Within PBEsol on HSE06 geometries, interstitial O (charge +2; 1.8 Å into the amorphous HfO2 from the interface; nearest its centre are O at 0.0 Å, Hf at 2.1 Å and Hf at 2.2 Å) in a stack of a-HfO₂-coated a-SiO₂ (remark: atoms' shifts narrowly missed their lab check; one small model of the interface; includes a wider rearrangement of the stack; atoms move off their sites) is found to have an initial-state Hf 4f binding-energy shift caused by the defect (one atom 2.1 Å from the defect's centre) of 0.69 eV, an initial-state Hf 4f binding-energy shift caused by the defect (one atom 2.2 Å from the defect's centre) of 0.55 eV, an initial-state Hf 4f binding-energy shift caused by the defect (one atom 2.3 Å from the defect's centre) of 0.56 eV, an initial-state Hf 4f binding-energy shift caused by the defect (one atom 2.4 Å from the defect's centre) of 0.58 eV, an initial-state O 1s binding-energy shift caused by the defect (one atom 2.5 Å from the defect's centre) of 0.67 eV and an initial-state O 1s binding-energy shift caused by the defect (one atom 2.7 Å from the defect's centre) of 0.51 eV.